First-principles data

Q: What does HSE06 ΔSCF on r²SCAN+rVV10 geometries give for a surface Zn atom (bonded to 4 O; 1.3 Å below the adsorbate-free surface's top heavy atom; Zn-O 1.93 to 2.02 Å) beside reacted SiH4 (split into SiH3 (on O) and H (on Zn)) on hydroxyl-covered wurtzite-type ZnO(0001) bearing 5.6 bridge-bonded OH groups per square nanometer (surface coverage 0.92 nm⁻²) (remark: its lab check passed, but had no case like this; the slab has an unscreened polarization field; the slab's own field lowers the top's lines by roughly 0.2 eV against the substrate's; its calibration, in a metal, may not carry over; other products may be lower)?
A: The Zn 2p3/2 core-level binding energy (CLBE, from the surface's pre-adsorption vacuum level, aligned to one measured peak) is 1024.10 eV.

Q: What does PBEsol ΔSCF on r²SCAN+rVV10 geometries give for a Zn atom (bonded to 2 C, and to 2 O of the surface) of intact adsorbed ZnEt2 on bare monoclinic ZrO2(-111) (coverage 0.75 per nm²) (remark: its lab check passed, but had no case like this; its calibration, in a metal, may not carry over)?
A: The Zn 2p3/2 core-level binding energy (CLBE, from the surface's pre-adsorption vacuum level, aligned to one measured peak) is 1026.19 eV.